amorphous indium gallium zinc oxide (In:Ga:Zn = 2:1:1 in atomic ratio) with interstitial oxygen, mean value over the sites by hybrid DFT (HSE06) (remark: a learned potential made the glass; not checked against measurements, and a related check on crystals missed; the RPA puts such levels lower in energy) → (0/-2) thermodynamic transition level below the conduction band edge 0.85 eV
nitrogen-on-oxygen substitutional defect in amorphous indium-gallium-zinc oxide (In:Ga:Zn molar ratio of 2:3:1), at an O position whose bonds measured 1.85 and 2.02 Å to Ga and 2.09 Å to In before the defect was introduced by DFT (r2SCAN) (remark: a learned potential made the glass; not checked against measurements, and a related check on crystals missed; a single hole may be bound too weakly; one site in one model; includes a lasting rearrangement of the glass) → (0/-1) thermodynamic transition level below the conduction band edge 0.42 eV, (0/-1) thermodynamic transition level above the valence band edge 1.17 eV
O-site vacancy in 2:1 In:Zn amorphous oxide (cation atomic ratio), structure 1, 168 atoms per cell by HISS (remark: a learned potential made the glass; not checked against measurements) → energy separation EC − ET for the +2/0 transition between the lowest-energy sites of the two charge states -0.11 eV
peroxide defect formed by hole self-trapping (charge state +2) in a-InGaZnO4, on atoms within a few Å of an O site at the top of the valence band, originally bonded to Zn at 1.97 Å, Ga at 1.99 Å, In at 2.13 Å, Zn at 2.16 Å by DD-PBE0 (remark: a learned potential made the glass; not checked against measurements, and a related check on crystals missed; one site in one model) → (+2/0) thermodynamic transition level below the conduction band edge 2.00 eV, (+2/0) thermodynamic transition level above the valence band edge 1.53 eV
amorphous indium gallium zinc oxide (In:Ga:Zn = 5:1:6 in atomic ratio) with interstitial oxygen, at a site where it rests at charge 0 as a peroxide ion, with O bonded to Zn at 2.15 Å, In at 2.26 Å, Zn at 2.45 Å, and O bonded to Zn at 2.01 Å, In at 2.23 Å, Ga at 2.32 Å by HISS (remark: a learned potential made the glass; not checked against measurements, and a related check on crystals missed; a single hole may be bound too weakly; one site in one model; includes a lasting rearrangement of the glass) → (0/-1) thermodynamic transition level below the conduction band edge -0.16 eV, (-1/-2) thermodynamic transition level below the conduction band edge 1.68 eV, (0/-1) thermodynamic transition level above the valence band edge 3.18 eV, (-1/-2) thermodynamic transition level above the valence band edge 1.34 eV
interstitial H in amorphous In-Ga-Zn oxide (In:Ga:Zn = 3:1:1), mean over sites by HSE06 (relaxed in HSE06) (remark: a learned potential made the glass; not checked against measurements; the RPA puts such levels lower in energy; some of its traps are shallow in r2SCAN, and may ionise in a larger cell) → (+1/-1) thermodynamic transition level below the conduction band edge -0.89 eV, E_CBM − ε(+1/-1), with any energy-lowering hop made in each charge state -0.89 eV
chlorine-on-oxygen substitutional defect in amorphous indium-gallium-zinc oxide (In:Ga:Zn molar ratio of 1:4:1), first shell of the O site before the defect is introduced: Ga at 1.91 Å, Zn at 1.92 Å, In at 2.44 Å by DFT (r2SCAN) (remark: a learned potential made the glass; not checked against measurements; one site in one model; includes a lasting rearrangement of the glass) → (+1/-1) thermodynamic transition level below the conduction band edge -1.21 eV
N-doped amorphous In-Zn-O (one N_O, In:Zn = 5:1), on a threefold-coordinated O site with In neighbors at 2.09, 2.14 and 2.19 Å in the pristine host by hybrid DFT (HSE06) (remark: a learned potential made the glass; not checked against measurements, and a related check on crystals missed; the RPA puts such levels lower in energy; one site in one model) → (+1/-1) thermodynamic transition level below the conduction band edge -0.17 eV
oxygen interstitial (O_i) in amorphous In-Zn oxide with In:Zn = 1:2, at a site where it rests at charge 0 as a peroxide ion, with O bonded to Zn at 1.99 Å, In at 2.13 Å, Zn at 2.45 Å, and O bonded to Zn at 2.08 Å, In at 2.30 Å, In at 2.31 Å by HSE06 (relaxed in HSE06) (remark: a learned potential made the glass; not checked against measurements, and a related check on crystals missed; one site in one model; includes a lasting rearrangement of the glass) → (-1/-2) thermodynamic transition level below the conduction band edge 1.58 eV, (0/-2) thermodynamic transition level above the valence band edge 1.27 eV, (-1/-2) thermodynamic transition level above the valence band edge 0.50 eV
F-doped amorphous In-Zn-O (one F_O, In:Zn = 1:3), at an O site with original bond lengths of 1.93, 2.02 and 2.03 Å (Zn–O) and 2.11 Å (In–O) by HSE06 (relaxed in HSE06) (remark: a learned potential made the glass; not checked against measurements; one site in one model) → (+1/-1) thermodynamic transition level below the conduction band edge -0.74 eV
amorphous indium gallium zinc oxide (In:Ga:Zn = 1:3:6 in atomic ratio) with interstitial oxygen, site forming a peroxide in charge state 0, one O bonded to Ga (1.88 Å) and Zn (2.04 Å), the other to Ga (1.99 Å) and Zn (2.00 Å) by DD-PBE0 (remark: a learned potential made the glass; not checked against measurements, and a related check on crystals missed; a single hole may be bound too weakly; one site in one model; a lower form of another sort isn't counted) → (0/-1) thermodynamic transition level below the conduction band edge 0.85 eV, (-1/-2) thermodynamic transition level below the conduction band edge 2.20 eV, (0/-1) thermodynamic transition level above the valence band edge 2.84 eV, (-1/-2) thermodynamic transition level above the valence band edge 1.49 eV
nitrogen-on-oxygen substitutional defect in amorphous indium-gallium-zinc oxide (In:Ga:Zn molar ratio of 5:1:3), O site with d(O–Zn) = 2.06 Å and d(O–In) = 2.09, 2.12, 2.46 Å in the defect-free cell by hybrid DFT (HSE06) (remark: a learned potential made the glass; not checked against measurements, and a related check on crystals missed; a single hole may be bound too weakly; one site in one model) → (+1/0) thermodynamic transition level below the conduction band edge 0.70 eV, (0/-1) thermodynamic transition level below the conduction band edge 0.38 eV, (+1/0) thermodynamic transition level above the valence band edge 1.34 eV, (0/-1) thermodynamic transition level above the valence band edge 1.66 eV